## transition state 1 of the Si(NH₂)₂(OH)-NHSiH₃ + OH⁻ reaction in water (Si-N cleavage, silicon nitride cluster model), no further explicit waters, etchant at 1 mol/L, associative path; at this point: Si-O forms and H transfer
B3LYP-D4/C-PCM results
Si-N bond distance (bond to the leaving group): 1.762 Å
imaginary frequency magnitude: 199 cm⁻¹
length of the partially formed Si-O bond: 2.422 Å
attack angle relative to the bond to the leaving group: 172 degrees

## interstitial F in amorphous In-Ga-Zn-O with an In:Ga:Zn atomic ratio of 5:1:6, fluoride site at q = -1, bond lengths F–Ga 1.98 Å and F–Zn 2.30 Å, EF at the CBM, referenced to ½F₂
r²SCAN results
remark: a learned potential made the glass; not checked against measurements; one site in one model
defect formation energy E^f[X^q] for q = -1: -2.96 eV